Simulation summary

We ran GGA-PBEsol on a (112̄0)-oriented CrTaN₂ surface [P6₃/mmc, hexagonal] and found that its E_vac − E_F is 4.06 eV. When a (211)-oriented ErPt₂ surface [Fd3̄m, cubic] is calculated with r²SCAN, the E_vac − E_F is 4.08 eV. We ran r²SCAN on a (131)-oriented Ti₄Ta₂C₅ surface [C2/m, monoclinic] and found that its E_vac − E_F is 3.86 eV. We ran r²SCAN on a (010)-oriented Cu₈Al₂Si surface [C2/m, monoclinic] and found that its E_vac − E_F is 4.65 eV. When a (101)-oriented BiPtO surface [P4/nmm, tetragonal] is calculated with r²SCAN, the E_vac − E_F is 4.41 eV. Measurements on ZrB2 (P6/mmm) find a work function of 3.67 eV (extrapolated to 0 K; increases linearly with temperature, thermionic emission). We ran r²SCAN on the (10-12) surface of AlB2-type ZrB2 [P6/mmm] and found that its E_vac − E_F is 3.85 eV. We ran r²SCAN on a (202̄1)-oriented LuMn₃B₂ surface [P6/mmm, hexagonal] and found that its E_vac − E_F is 3.90 eV. We ran r²SCAN on the (001) surface of Hf3C2N [Immm] and found that its E_vac − E_F is 3.00 eV. We ran r2SCAN+rVV10 on a (101)-oriented Mo₂Tc surface [I4/mmm, tetragonal] and found that its E_vac − E_F is 3.92 eV. We ran r²SCAN on a (101̄1)-oriented lanthanum disilicide surface [P6/mmm, hexagonal] and found that its E_vac − E_F is 3.81 eV. When a (011̄5)-oriented Y₂MnCo₃ surface [R3̄m, rhombohedral] is calculated with r²SCAN, the E_vac − E_F is 3.37 eV. We ran r²SCAN on a (110)-oriented RhSn surface [P2₁3, cubic] and found that its E_vac − E_F is 4.65 eV.